DFT results

Task: estimate the rev-vdW-DF2 result for the reaction IrH(PF3)2* → Ir(PF3)2* + H* on Al/Ir-terminated IrAl(110) (remark: this method puts whole depositions too far uphill).
Answer: reaction energy (each species adsorbed separately) -0.32 eV